First-principles data

At the HSE06 ΔSCF on r²SCAN geometries level, Na$_{Cd}$-V$_{Te}$ in zinc-blende CdTe (charge -1, atom: Na with 3 Te at 3.04 to 3.07 Å and 2 Cd at 3.53 Å, part of the defect) (remark: such values missed their lab check, which had only other elements) shows a core-level Na 1s binding-energy shift (relative to Na on Cd's site at charge -1) of 0.94 eV.